Formula & Space group & System & Functional & Theoretical band gap [eV] & observed \\
\hline
cubic AuGaTi & F-43m & using the HfAuGa cell parameters & MS2 & 0.56 & - \\
hexagonal AlLaNi & P-62m & - & r2SCAN+rVV10+SOC & 0.00 & AlLaNi (phase not stated): band gap = 0 eV (a metal, no gap) \\
MgGa2SiN4 & I-42m & -1.5% biaxial strain in the (001) plane & GW (G0W0@r2SCAN) & 4.67 & - \\
tetragonal RhTi$_{2}$ & I4/mmm & +0.5% (100) biaxial strain & HSE06 & 0.00 & unstrained RhTi2 (phase not stated): band gap = 0 eV (a metal, no gap) \\
tetragonal Ag$_{3}$PdSc$_{4}$ & P4/mmm & - & HSE12s & 0.00 & - \\
trigonal HfN$_{2}$Zn & P3m1 & [0001] axis strained by +4.5%, remaining dimensions unchanged & evGW0@r2SCAN & 3.10 & - \\
rhombohedral Ba$_{2}$Br$_{6}$KNa & R3 & +0.75% (0001) biaxial strain & r2SCAN & 5.11 & - \\
tetragonal MgRb$_{2}$S$_{4}$Si & I-42m & - & DD-r2SCANH & 5.87 & - \\